First-principles data

Within B2GP-PLYP-D3(BJ)//ωB97X-D3(BJ), the gas-phase dissociative electron attachment e⁻ + TiCp(NMe2) → TiCp + NMe2⁻ (remark: not checked against measurements; a ground state's spin is unsure) is found to have a thermochemical threshold energy at 0 K of 3.24 eV.
the gas-phase dissociative ionization e⁻ + ZnCl2(PMe3) → ZnCl2 + PMe3⁺ + 2 e⁻ was studied in ωB97M-V//ωB97X-D3(BJ) (remark: not checked against measurements), where its thermochemical threshold energy at 0 K equals 8.80 eV.
the gas-phase dissociative electron attachment e⁻ + Zn(allyl)Me → Zn(allyl) + CH3⁻ was studied in r²SCAN-D4//ωB97X-D3(BJ) (remark: not checked against measurements), where its thermochemical threshold energy at 0 K equals 2.92 eV.
Within B2GP-PLYP-D3(BJ)//ωB97X-D3(BJ), the gas-phase dissociative ionization e⁻ + AsH2(SiMe3) → AsH2⁺ + SiMe3 + 2 e⁻ (remark: not checked against measurements) is found to have a thermochemical threshold energy at 0 K of 12.29 eV.
Within CCSD(T)//ωB97X-D3(BJ), the electron-induced heterolytic cleavage SbFCl → SbF⁺ + Cl⁻ in the gas phase (remark: not checked against measurements) is found to have a thermochemical threshold energy at 0 K of 8.33 eV.
Within PBE0-D3(BJ)//ωB97X-D3(BJ), the gas-phase ion-pair formation e⁻ + Cr(acac)3 → Cr(acac)2⁺ + acac⁻ + e⁻ (acac: acetylacetonato) (remark: not checked against measurements) is found to have a thermochemical threshold energy at 0 K of 6.94 eV.
Within CCSD(T)//ωB97X-D3(BJ), the process e⁻ + YCl3(NH3) → YCl3⁻ + NH3 (DEA, gas phase) (remark: not checked against measurements) is found to have a thermochemical threshold energy at 0 K of -0.06 eV.
the gas-phase ion-pair formation e⁻ + Hdmamp → CH2NMe2⁺ + (CH3)2COH⁻ + e⁻ (parent molecule: 1-dimethylamino-2-methyl-2-propanol) was studied in B2GP-PLYP-D3(BJ)//ωB97X-D3(BJ) (remark: not checked against measurements), where its thermochemical threshold energy at 0 K equals 8.71 eV.